Calculated properties

1. PbSnS3 [R3m], +1.6% biaxial strain in the (0001) plane: rev-vdW-DF2 volume per atom 24.6 Å3/atom
2. Fe4CdB4Pb [Cmmm]: r2SCAN net magnetization 0.68 μB/atom
3. MgHg2O3 [Cmc2_1]: PBEsol lowest Γ-point phonon frequency excluding acoustic modes (imaginary reported as negative) 32.48 1/cm
4. MnCoPd3Ni3 [P-4m2]: r²SCAN+rVV10 net magnetization 1.14 μB/atom
5. MgCdTe2 [R3m], -3% biaxial strain in the (0001) plane: GLLB-SC hole effective mass mh* harmonically averaged over directions 0.316 m_e
6. HgZnSTe [Pmm2]: PBE lowest Γ-point phonon frequency excluding acoustic modes (imaginary reported as negative) 30.02 1/cm
7. LaScS3 [Pnma]: PBEsol distance from La to its farthest first-shell neighbor 3.300 angstrom
8. CuO [P42/mmc], -1.5% biaxial strain in the (001) plane: PET-OMAD-S (machine-learned potential) lowest Γ-point phonon frequency excluding acoustic modes (imaginary reported as negative) 160.9 1/cm
9. BaCo2Si2 [P21/c]: PBE volume per atom 18.4 Å3/atom
10. InGa2AlAs4 [Cm]: LDA theoretical band gap 0.41 eV
11. InGa3O6 [Cm]: SCAN (remark: doubtful: it includes the strain energy of another functional's geometry) formation energy -2.01 eV atom⁻¹
12. Fe2CTe [Pmc21]: SCAN (remark: doubtful: it includes the strain energy of another functional's geometry) formation energy 0.63 eV atom⁻¹
13. HfZrV2Si2Ge2 [Pmm2], -2.25% uniaxial strain along [001]: PBEsol density of electronic states g(E) within roughly 0.4 eV on either side of the Fermi level 0.785 states/eV per atom, tension-positive uniaxial stress -0.898 GPa
14. Ta3W2C5 [C2/m], on the lattice of Ta3Nb2C5: MS2 density of electronic states g(E) within roughly 0.2 eV on either side of the Fermi level 0.365 states/eV per atom
15. Si2GeN4 [P1]: r2SCAN volume per atom 11.1 Å3/atom
16. half-Heusler TiPtGe [F-43m]: PBEsol volume per atom 17.3 Å3/atom
17. Mn6RuPd [P-6m2]: WC density of electronic states g(E) within roughly 0.2 eV on either side of the Fermi level 1.085 states/eV per atom
18. Ru2CoSn [Pm-3m]: optB88-vdW density of electronic states g(E) within roughly 0.4 eV on either side of the Fermi level 1.323 states/eV per atom, spin polarization P close to the Fermi level -21.05 %, maximum local spin moment 1.917 μB
19. InGaTe2 [P4/mmm]: RPBE lowest Γ-point phonon frequency excluding acoustic modes (imaginary reported as negative) -44.32 1/cm
20. BaScInSi2 [Cmmm]: PBE density of electronic states g(E) within roughly 0.2 eV on either side of the Fermi level 0.506 states/eV per atom
21. BaMoS3 [P6_3/mmc], -0.8% biaxial strain in the (11-20) plane: PBEsol out-of-plane strain ε⊥ for the (11-20) orientation 0.606 %
22. murashkoite (iron monophosphide): PBEsol theoretical band gap 0.00 eV
23. HfZrTe2Se2, two-dimensional crystal, +0.8% biaxial strain in its plane: PET-MAD-S 1.6 (machine-learned potential) strain energy 1.200 meV per atom, avg. in-plane σ2D (tension > 0) 0.538 N/m
24. NaBiZr2O6 [P4mm]: GW (G0W0@PBE) theoretical smallest valence-to-conduction band gap at the same k-point 3.817 eV
25. Ge2SSe [Pmc2_1]: LDA volume per atom 20.5 Å3/atom
26. Pb4SnSe5 [I4/mmm], +0.8% biaxial strain in the (001) plane: PBEsol a-axis length 4.327 angstrom, unit cell dimension c 30.32 angstrom, theoretical density 7.852 g/cm^3, average nearest-neighbour interatomic distance 3.014 angstrom, min. Se–1NN distance 2.972 angstrom, distance from Se to its farthest first-shell neighbor 3.077 angstrom
27. Hf2Ge2PI [P4mm]: PBE incompressibility 57 GPa
28. GeSi11 [Cm]: r2SCAN theoretical band gap 0.79 eV
29. MgAl [R-3m], -2% uniaxial strain along [1-100]: PBE density of electronic states g(E) within roughly 0.2 eV on either side of the Fermi level 0.397 states/eV per atom, ⟨vF⟩ 12.35 10⁵ m/s, strain energy 1.685 meV per atom, tension-positive uniaxial stress -1.579 GPa
30. Pd2GeBi [Cm]: RPBE theoretical band gap 0.00 eV
31. SnGe [P6_3mc]: PBE+D3(BJ) formation energy 0.06 eV atom⁻¹
32. In2SeS [R3m]: r²SCAN+D3(BJ) theoretical smallest valence-to-conduction band gap at the same k-point 1.015 eV